Task: estimate the r²SCAN result for AuGaGeSe₄ in I4̄, tetragonal (remark: without LO-TO splitting).
Answer: highest-frequency Γ mode without LO–TO splitting 276 cm^-1

Q: What does PBEsol give for Mg₂Zn₂STe₃ in R3m, rhombohedral?
A: The formation enthalpy is -0.63 eV atom⁻¹.